DFT results

At the PBE level, HfWSiPd [Pmmm] (at a pressure of 2.5 GPa) shows a longest W–neighbour distance in the first coordination sphere of 3.031 Å and a ΔV/V of -1.310 %.

At the PBE0@PBE level, SrAl₂HfO₆ [P4/mmm] (at a pressure of 3 GPa) shows a calculated E_g (direct) of 5.336 eV.

According to PW91, B2 MgAg [Pm-3m] ((001) in-plane biaxial strain of +1.5%) has a density of states N(E) averaged over approximately E_F ± 0.2 eV of 0.282 states/eV per atom, an average v_F of 12.55 10⁵ m/s, an E_strain of 1.553 meV per atom and an average in-plane normal stress (+ tensile, − compressive) of 1.075 GPa.

At the PBE level, Ba₃ZrTi₂O₉ [P4mm] ((001) in-plane biaxial strain of +2.25%, no out-of-plane cell relaxation) shows a calculated E_g (direct) of 1.959 eV.